Compound, Case, Method, Remark, Result
amorphous HfO2 surface bearing 6.7 OH groups per nm², "tetraisopropoxohafnium adsorbed on a full inhibitor layer of (dimethylamino)trimethylsilane (bound by SiMe3(NMe2) + H* → SiC3H9* + C2H7N; 2.5 per nm²), lateral cell area: 1.19 nm²", rev-vdW-DF2//r2SCAN+rVV10, not checked against measurements; crowded by its periodic images; one patch of a glass that a learned potential made, "energy of molecular adsorption, with negative values meaning bound -0.88 eV"
amorphous SiO2 with 4.1 OH per nm², "reaction O-H* + Hf(NMe2)4 → O-Hf(NMe2)3* + HNMe2 (Hf(NMe2)4 = tetrakis(dimethylamido)hafnium) at a full inhibitor layer of (dimethylamino)dimethyl(octyl)silane (bound by SiMe2(nOct)(NMe2) + H* → SiC10H23* + C2H7N; 2.8 per nm²), less one molecule per cell,, 1.45 nm² cell, gas at 10 Pa", transition-state theory on r2SCAN+rVV10, not checked against measurements; one patch of a glass that a learned potential made; the reference layer relaxed to a lower form; the slab has a lower form; with estimated vibrations, "Ea(from adsorbed state, 250 °C) in the Arrhenius rate law 0.60 eV; log10(A / s⁻¹) for the reaction from the adsorbed state at 250 °C 8.9; log10 of the surface reaction rate constant relative to the adsorbed state, k in s⁻¹, T = 250 °C 3.1; lg(k_rev/s⁻¹), T = 250 °C 2.0; log10 of the reactive sticking probability at 250 °C -8.8"
bare TiN(100) surface, "Mo(CO)6 adsorbed on a full inhibitor layer of benzenethiol (bound by PhSH → C6H5S* + ½ H2; 2.8 per nm²), lateral cell area: 1.78 nm²", transition-state theory on optB88-vdW//r2SCAN+rVV10, not checked against measurements; its electronic state is in doubt; with estimated vibrations, Arrhenius parameter Ea of molecular desorption at 250 °C 0.53 eV; log10 of the molecular desorption rate constant in s⁻¹ at 150 °C 10.1; log10 of the molecular desorption rate constant in s⁻¹ at 250 °C 11.3; log10 of the molecular desorption rate constant in s⁻¹ at 350 °C 12.1